DFT (r2SCAN) gives Ru3 Sc2 Sn1 (space group Cmmm, No. 65) an electron occupation of the 5p subshell per tin atom of 2.7 and an EF-referenced center of mass of the occupied Sn 5p partial DOS of -3.61 eV.

DFT (r2SCAN) gives La8IrSn2 (space group C2/m) an electron occupation of the 5s subshell per tin atom of 1.3, an EF-referenced center of mass of the occupied Sn 5s partial DOS of -7.18 eV, an electron occupation of the 5p subshell per tin atom of 2.8 and an EF-referenced center of mass of the occupied Sn 5p partial DOS of -1.93 eV.

DFT (r2SCAN) gives Ca7TaSi2N9 (space group P21/m) an electron occupation of the 5d subshell per tantalum atom of 2.9, a Ta 5d-band center vs. VBM (occupied states) of -2.73 eV, an electron occupation of the 3p subshell per silicon atom of 1.1, a Si 3p-band center vs. VBM (occupied states) of -3.95 eV, an electron occupation of the 2p subshell per nitrogen atom of 4.6 and a N 2p-band center vs. VBM (occupied states) of -1.99 eV.

DFT (r2SCAN) gives Cu1 Ni1 Pt6 (space group P4/mmm, No. 123) an electron occupation of the 3d subshell per nickel atom of 8.7, an EF-referenced center of mass of the occupied Ni 3d partial DOS of -2.09 eV, an electron occupation of the 5d subshell per platinum atom of 9.0, an EF-referenced center of mass of the occupied Pt 5d partial DOS of -3.54 eV, an electron occupation of the 3d subshell per copper atom of 9.7 and an EF-referenced center of mass of the occupied Cu 3d partial DOS of -2.28 eV.

r²SCAN+U gives TlMn2SnO6 (space group P1) an electron occupation of the 5s subshell per tin atom of 0.7, a Sn 5s-band center vs. VBM (occupied states) of -7.34 eV, an electron occupation of the 5p subshell per tin atom of 0.9, a Sn 5p-band center vs. VBM (occupied states) of -4.96 eV, an electron occupation of the 2p subshell per oxygen atom of 5.0 and an O 2p-band center vs. VBM (occupied states) of -3.64 eV.

DFT (r2SCAN) predicts that LaFeGe2 (space group Cmmm) has an electron occupation of the 4s subshell per germanium atom of 1.4, an EF-referenced center of mass of the occupied Ge 4s partial DOS of -8.95 eV, an electron occupation of the 4p subshell per germanium atom of 2.9 and an EF-referenced center of mass of the occupied Ge 4p partial DOS of -3.11 eV.

r²SCAN+U gives Cu2 Ni1 O6 Te1 (space group I212121, No. 24) an electron occupation of the 5p subshell per tellurium atom of 1.3, a Te 5p-band center vs. VBM (occupied states) of -6.14 eV, an electron occupation of the 2p subshell per oxygen atom of 5.1 and an O 2p-band center vs. VBM (occupied states) of -3.32 eV.

r²SCAN+rVV10 predicts that As1 Ba1 Sb1 (space group Amm2, No. 38) has an electron occupation of the 4s subshell per arsenic atom of 1.8, an EF-referenced center of mass of the occupied As 4s partial DOS of -10.44 eV, an electron occupation of the 4p subshell per arsenic atom of 4.0 and an EF-referenced center of mass of the occupied As 4p partial DOS of -2.54 eV.

DFT (r2SCAN) gives Ca1 In4 La1 Ni2 (space group Amm2, No. 38) an electron occupation of the 5s subshell per indium atom of 1.2, an EF-referenced center of mass of the occupied In 5s partial DOS of -5.82 eV, an electron occupation of the 5p subshell per indium atom of 2.3 and an EF-referenced center of mass of the occupied In 5p partial DOS of -2.71 eV.

r²SCAN+rVV10 gives Cs2 Ga1 Li1 P2 (space group Ibam, No. 72) an electron occupation of the 5p subshell per cesium atom of 5.9, a Cs 5p-band center vs. VBM (occupied states) of -9.51 eV, an electron occupation of the 4s subshell per gallium atom of 1.0, a Ga 4s-band center vs. VBM (occupied states) of -6.57 eV, an electron occupation of the 4p subshell per gallium atom of 1.9 and an electron occupation of the 3p subshell per phosphorus atom of 4.4.

r²SCAN+rVV10 predicts that Cs2 S4 Zn1 Zr1 (space group Fddd, No. 70) has an electron occupation of the 5p subshell per cesium atom of 6.0, a Cs 5p-band center vs. VBM (occupied states) of -7.39 eV, an electron occupation of the 3d subshell per zinc atom of 10, a Zn 3d-band center vs. VBM (occupied states) of -5.78 eV, an electron occupation of the 4d subshell per zirconium atom of 2.9 and an electron occupation of the 3p subshell per sulfur atom of 4.9.

DFT (r2SCAN) predicts that Ce1 Pt3 Si1 (space group P4mm, No. 99) has an electron occupation of the 5d subshell per cerium atom of 2.1, an EF-referenced center of mass of the occupied Ce 5d partial DOS of -3.43 eV, an electron occupation of the 4f subshell per cerium atom of 1.2, an EF-referenced center of mass of the occupied Ce 4f partial DOS of -0.50 eV, an electron occupation of the 5d subshell per platinum atom of 9.0 and an EF-referenced center of mass of the occupied Pt 5d partial DOS of -3.86 eV.

r²SCAN+rVV10 gives Rb4CeDy3S8 (space group R-3m) an electron occupation of the 4p subshell per rubidium atom of 6.0, a Rb 4p-band center vs. VBM (occupied states) of -12.05 eV, an electron occupation of the 5d subshell per cerium atom of 1.8, an electron occupation of the 4f subshell per cerium atom of 1.2, a Ce 4f-band center vs. VBM (occupied states) of -0.32 eV and an electron occupation of the 5d subshell per dysprosium atom of 1.8.

DFT (r2SCAN) gives Cu3 Ge4 Pt1 Sr2 (space group P-4m2, No. 115) an electron occupation of the 5d subshell per platinum atom of 9.1, an EF-referenced center of mass of the occupied Pt 5d partial DOS of -3.69 eV, an electron occupation of the 3d subshell per copper atom of 9.7, an EF-referenced center of mass of the occupied Cu 3d partial DOS of -3.36 eV, an electron occupation of the 4s subshell per germanium atom of 1.6 and an EF-referenced center of mass of the occupied Ge 4s partial DOS of -8.61 eV.

r²SCAN+rVV10 gives C13H9Cl2N5O2S (space group P-1, No. 2) an electron occupation of the 2p subshell per nitrogen atom of 3.4, a N 2p-band center vs. VBM (occupied states) of -4.73 eV, an electron occupation of the 3p subshell per sulfur atom of 1.6, a S 3p-band center vs. VBM (occupied states) of -7.42 eV, an electron occupation of the 3p subshell per chlorine atom of 5.0 and a Cl 3p-band center vs. VBM (occupied states) of -3.06 eV.

DFT (r2SCAN) predicts that AcAuSbH (space group P3m1) has an electron occupation of the 6d subshell per actinium atom of 2.1, an Ac 6d-band center vs. VBM (occupied states) of -3.56 eV, an electron occupation of the 5f subshell per actinium atom of 0.5, an Ac 5f-band center vs. VBM (occupied states) of -3.35 eV, an electron occupation of the 5d subshell per gold atom of 9.6 and an Au 5d-band center vs. VBM (occupied states) of -5.31 eV.

DFT (r2SCAN) gives F6 Nb1 Sn1 (space group C2/m, No. 12) an electron occupation of the 5s subshell per tin atom of 1.9, a Sn 5s-band center vs. VBM (occupied states) of -5.59 eV, an electron occupation of the 5p subshell per tin atom of 0.6, a Sn 5p-band center vs. VBM (occupied states) of -7.69 eV, an electron occupation of the 4d subshell per niobium atom of 2.5 and a Nb 4d-band center vs. VBM (occupied states) of -5.67 eV.

DFT (r2SCAN) gives Co2 Ge7 La3 (space group Cmmm, No. 65) an electron occupation of the 4s subshell per germanium atom of 1.4, an EF-referenced center of mass of the occupied Ge 4s partial DOS of -8.40 eV, an electron occupation of the 4p subshell per germanium atom of 2.7 and an EF-referenced center of mass of the occupied Ge 4p partial DOS of -2.85 eV.

r²SCAN+rVV10 gives Ba1 Ca1 Sb4 (space group Pm, No. 6) an electron occupation of the 5p subshell per barium atom of 6.0, an EF-referenced center of mass of the occupied Ba 5p partial DOS of -14.10 eV, an electron occupation of the 5s subshell per antimony atom of 1.8, an EF-referenced center of mass of the occupied Sb 5s partial DOS of -9.54 eV, an electron occupation of the 5p subshell per antimony atom of 3.8 and an EF-referenced center of mass of the occupied Sb 5p partial DOS of -2.92 eV.

r²SCAN+U predicts that N3 Ni1 O9 (space group Ima2, No. 46) has an electron occupation of the 3d subshell per nickel atom of 8.1, an EF-referenced center of mass of the occupied Ni 3d partial DOS of -3.28 eV, an electron occupation of the 2p subshell per nitrogen atom of 1.8, an EF-referenced center of mass of the occupied N 2p partial DOS of -8.05 eV, an electron occupation of the 2p subshell per oxygen atom of 4.4 and an EF-referenced center of mass of the occupied O 2p partial DOS of -3.58 eV.

DFT (r2SCAN) gives Ag1 Mg2 Sc1 (space group F-43m, No. 216) an electron occupation of the 3d subshell per scandium atom of 2.3, an EF-referenced center of mass of the occupied Sc 3d partial DOS of -1.13 eV, an electron occupation of the 4d subshell per silver atom of 9.8 and an EF-referenced center of mass of the occupied Ag 4d partial DOS of -5.06 eV.

DFT (r2SCAN) gives Pt1 S2 Te1 Y4 (space group P2/m, No. 10) an electron occupation of the 5p subshell per tellurium atom of 4.5, an EF-referenced center of mass of the occupied Te 5p partial DOS of -4.17 eV, an electron occupation of the 3p subshell per sulfur atom of 4.7 and an EF-referenced center of mass of the occupied S 3p partial DOS of -5.04 eV.

DFT (r2SCAN) gives Au1 Hf3 Pt2 Zn3 (space group P-62m, No. 189) an electron occupation of the 5d subshell per hafnium atom of 3.2, an EF-referenced center of mass of the occupied Hf 5d partial DOS of -2.77 eV, an electron occupation of the 5d subshell per platinum atom of 8.9, an EF-referenced center of mass of the occupied Pt 5d partial DOS of -4.25 eV, an electron occupation of the 5d subshell per gold atom of 9.6 and an EF-referenced center of mass of the occupied Au 5d partial DOS of -5.42 eV.

DFT (r2SCAN) gives Ba11 O23 W4 (space group P1, No. 1) an electron occupation of the 5p subshell per barium atom of 5.9, a Ba 5p-band center vs. VBM (occupied states) of -10.59 eV, an electron occupation of the 5d subshell per tungsten atom of 3.1, a W 5d-band center vs. VBM (occupied states) of -3.75 eV, an electron occupation of the 2p subshell per oxygen atom of 5.1 and an O 2p-band center vs. VBM (occupied states) of -1.77 eV.